Calculated properties

When the initial uptake of tricarbonyl(1,3-cyclohexadiene)ruthenium after the inhibitor butanethiol (100 Pa; a full layer wherever it stays) on clean TiN(100) versus amorphous SiO2 with a surface OH density of 4.1 per nm² (precursor pressure of 10 Pa) is calculated with transition-state theory on r2SCAN+rVV10 (no better than guessing on published processes) (remark: this method missed its lab check on sticking probabilities; first steps on ideal surfaces, not a film's selectivity; one patch of a glass that a learned potential made; the limits are for a further step that takes 1 s or no time; the slab has a lower form; this approach missed its lab check on selectivity; uptake on SiO2 may be too low; uptake on TiN(100) is rough), the log₁₀ of uptake rate on TiN(100) over SiO2 (lower limit, 150 °C) is -60.9, the log₁₀ of uptake rate on TiN(100) over SiO2 (lower limit, 250 °C) is -49.3, the log₁₀ of uptake rate on TiN(100) over SiO2 (lower limit, 350 °C) is -41.4, the upper bound on log10(r_TiN(100)/r_SiO2) at 150 °C is -53.1, the upper bound on log10(r_TiN(100)/r_SiO2) at 250 °C is -40.6 and the upper bound on log10(r_TiN(100)/r_SiO2) at 350 °C is -34.3.